Relaxed structures from a DFT study of GaSb (F-43m); under a constant hydrostatic tension of 2 GPa, in tension along [111]

They can include metastable forms, forms that only their symmetry keeps from distorting, and reference structures, such as a clean host or a free molecule. Many lattices were held, and may come from another functional.

The crystal (GaSb), relaxed in r2SCAN with its tensile strain held at 1% and its other strains free, under a hydrostatic tension of 2 GPa:
{"group": "R3m", "cell": {"a": 4.393, "c": 10.883}, "sites": [["Ga", "3a", 0, 0, 0.9996], ["Sb", "3a", 0, 0, 0.7504]]}

The crystal (GaSb), relaxed in r2SCAN with its tensile strain held at 2.5% and its other strains free, under a hydrostatic tension of 2 GPa:
{"group": "R3m", "cell": {"a": 4.385, "c": 11.045}, "sites": [["Ga", "3a", 0, 0, 0.001], ["Sb", "3a", 0, 0, 0.249]]}

The crystal (GaSb), relaxed in r2SCAN with its tensile strain held at 5% and its other strains free, under a hydrostatic tension of 2 GPa:
{"group": "R3m", "cell": {"a": 4.374, "c": 11.314}, "sites": [["Ga", "3a", 0, 0, 0.0016], ["Sb", "3a", 0, 0, 0.2484]]}

The crystal (GaSb), relaxed in r2SCAN with its tensile strain held at 7.5% and its other strains free, under a hydrostatic tension of 2 GPa:
{"group": "R3m", "cell": {"a": 4.366, "c": 11.584}, "sites": [["Ga", "3a", 0, 0, 0.0018], ["Sb", "3a", 0, 0, 0.2482]]}

The crystal (GaSb), relaxed in r2SCAN with its tensile strain held at 10% and its other strains free, under a hydrostatic tension of 2 GPa:
{"group": "R3m", "cell": {"a": 4.361, "c": 11.853}, "sites": [["Ga", "3a", 0, 0, 0.9984], ["Sb", "3a", 0, 0, 0.7516]]}

The crystal (GaSb), relaxed in r2SCAN with its tensile strain held at 12.5% and its other strains free, under a hydrostatic tension of 2 GPa:
{"group": "R3m", "cell": {"a": 4.359, "c": 12.122}, "sites": [["Ga", "3a", 0, 0, 0.999], ["Sb", "3a", 0, 0, 0.751]]}

The crystal (GaSb), relaxed in r2SCAN with its tensile strain held at 15% and its other strains free, under a hydrostatic tension of 2 GPa:
{"group": "R3m", "cell": {"a": 4.36, "c": 12.392}, "sites": [["Ga", "3a", 0, 0, 0.0005], ["Sb", "3a", 0, 0, 0.7495]]}

The crystal (GaSb), relaxed in r2SCAN with its tensile strain held at 17.5% and its other strains free, under a hydrostatic tension of 2 GPa:
{"group": "R3m", "cell": {"a": 4.365, "c": 12.661}, "sites": [["Ga", "3a", 0, 0, 0.003], ["Sb", "3a", 0, 0, 0.747]]}

The crystal (GaSb), relaxed in r2SCAN with its tensile strain held at 16.25% and its other strains free, under a hydrostatic tension of 2 GPa:
{"group": "R3m", "cell": {"a": 4.361, "c": 12.526}, "sites": [["Ga", "3a", 0, 0, 0.0017], ["Sb", "3a", 0, 0, 0.7483]]}

The crystal (GaSb), relaxed in r2SCAN with its tensile strain held at 15.62% and its other strains free, under a hydrostatic tension of 2 GPa:
{"group": "R3m", "cell": {"a": 4.361, "c": 12.459}, "sites": [["Ga", "3a", 0, 0, 0.0011], ["Sb", "3a", 0, 0, 0.7489]]}

The crystal (GaSb), relaxed in r2SCAN with its tensile strain held at 13.78% and its other strains free, under a hydrostatic tension of 2 GPa:
{"group": "R3m", "cell": {"a": 4.36, "c": 12.26}, "sites": [["Ga", "3a", 0, 0, 0.9998], ["Sb", "3a", 0, 0, 0.7502]]}

The crystal (GaSb), relaxed in PBEsol with its tensile strain held at 1% and its other strains free, under a hydrostatic tension of 2 GPa:
{"group": "R3m", "cell": {"a": 4.378, "c": 10.847}, "sites": [["Ga", "3a", 0, 0, 0.0005], ["Sb", "3a", 0, 0, 0.2495]]}

The crystal (GaSb), relaxed in PBEsol with its tensile strain held at 2.5% and its other strains free, under a hydrostatic tension of 2 GPa:
{"group": "R3m", "cell": {"a": 4.369, "c": 11.008}, "sites": [["Ga", "3a", 0, 0, 0.9989], ["Sb", "3a", 0, 0, 0.7511]]}

The crystal (GaSb), relaxed in PBEsol with its tensile strain held at 5% and its other strains free, under a hydrostatic tension of 2 GPa:
{"group": "R3m", "cell": {"a": 4.357, "c": 11.276}, "sites": [["Ga", "3a", 0, 0, 0.0018], ["Sb", "3a", 0, 0, 0.2482]]}

The crystal (GaSb), relaxed in PBEsol with its tensile strain held at 7.5% and its other strains free, under a hydrostatic tension of 2 GPa:
{"group": "R3m", "cell": {"a": 4.347, "c": 11.545}, "sites": [["Ga", "3a", 0, 0, 0.0023], ["Sb", "3a", 0, 0, 0.2477]]}

The crystal (GaSb), relaxed in PBEsol with its tensile strain held at 10% and its other strains free, under a hydrostatic tension of 2 GPa:
{"group": "R3m", "cell": {"a": 4.341, "c": 11.813}, "sites": [["Ga", "3a", 0, 0, 0.0024], ["Sb", "3a", 0, 0, 0.2476]]}

The crystal (GaSb), relaxed in PBEsol with its tensile strain held at 12.5% and its other strains free, under a hydrostatic tension of 2 GPa:
{"group": "R3m", "cell": {"a": 4.337, "c": 12.082}, "sites": [["Ga", "3a", 0, 0, 0.0019], ["Sb", "3a", 0, 0, 0.2481]]}

The crystal (GaSb), relaxed in PBEsol with its tensile strain held at 17.5% and its other strains free, under a hydrostatic tension of 2 GPa:
{"group": "R3m", "cell": {"a": 4.341, "c": 12.619}, "sites": [["Ga", "3a", 0, 0, 0.9987], ["Sb", "3a", 0, 0, 0.2513]]}

The crystal (GaSb), relaxed in PBEsol with its tensile strain held at 16.25% and its other strains free, under a hydrostatic tension of 2 GPa:
{"group": "R3m", "cell": {"a": 4.337, "c": 12.484}, "sites": [["Ga", "3a", 0, 0, 0.9999], ["Sb", "3a", 0, 0, 0.2501]]}

The crystal (GaSb), relaxed in PBEsol with its tensile strain held at 15% and its other strains free, under a hydrostatic tension of 2 GPa:
{"group": "R3m", "cell": {"a": 4.337, "c": 12.35}, "sites": [["Ga", "3a", 0, 0, 0.0007], ["Sb", "3a", 0, 0, 0.2493]]}

The crystal (GaSb), relaxed in RPBE with its tensile strain held at 1% and its other strains free, under a hydrostatic tension of 2 GPa:
{"group": "R3m", "cell": {"a": 4.524, "c": 11.207}, "sites": [["Ga", "3a", 0, 0, 0.0004], ["Sb", "3a", 0, 0, 0.2496]]}

The crystal (GaSb), relaxed in RPBE with its tensile strain held at 2.5% and its other strains free, under a hydrostatic tension of 2 GPa:
{"group": "R3m", "cell": {"a": 4.518, "c": 11.373}, "sites": [["Ga", "3a", 0, 0, 0.0008], ["Sb", "3a", 0, 0, 0.2492]]}

The crystal (GaSb), relaxed in RPBE with its tensile strain held at 5% and its other strains free, under a hydrostatic tension of 2 GPa:
{"group": "R3m", "cell": {"a": 4.511, "c": 11.65}, "sites": [["Ga", "3a", 0, 0, 0.9988], ["Sb", "3a", 0, 0, 0.7512]]}

The crystal (GaSb), relaxed in RPBE with its tensile strain held at 7.5% and its other strains free, under a hydrostatic tension of 2 GPa:
{"group": "R3m", "cell": {"a": 4.504, "c": 11.928}, "sites": [["Ga", "3a", 0, 0, 0.0014], ["Sb", "3a", 0, 0, 0.2486]]}

The crystal (GaSb), relaxed in RPBE with its tensile strain held at 10% and its other strains free, under a hydrostatic tension of 2 GPa:
{"group": "R3m", "cell": {"a": 4.501, "c": 12.205}, "sites": [["Ga", "3a", 0, 0, 0.0008], ["Sb", "3a", 0, 0, 0.2492]]}

The crystal (GaSb), relaxed in RPBE with its tensile strain held at 15% and its other strains free, under a hydrostatic tension of 2 GPa:
{"group": "R3m", "cell": {"a": 4.506, "c": 12.76}, "sites": [["Ga", "3a", 0, 0, 0.0029], ["Sb", "3a", 0, 0, 0.7471]]}

The crystal (GaSb), relaxed in RPBE with its tensile strain held at 13.75% and its other strains free, under a hydrostatic tension of 2 GPa:
{"group": "R3m", "cell": {"a": 4.502, "c": 12.621}, "sites": [["Ga", "3a", 0, 0, 0.9984], ["Sb", "3a", 0, 0, 0.2516]]}

The crystal (GaSb), relaxed in RPBE with its tensile strain held at 12.5% and its other strains free, under a hydrostatic tension of 2 GPa:
{"group": "R3m", "cell": {"a": 4.502, "c": 12.483}, "sites": [["Ga", "3a", 0, 0, 0.0007], ["Sb", "3a", 0, 0, 0.7493]]}

The crystal (GaSb), relaxed in RPBE with its tensile strain held at 11.91% and its other strains free, under a hydrostatic tension of 2 GPa:
{"group": "R3m", "cell": {"a": 4.5, "c": 12.417}, "sites": [["Ga", "3a", 0, 0, 0.0002], ["Sb", "3a", 0, 0, 0.7498]]}
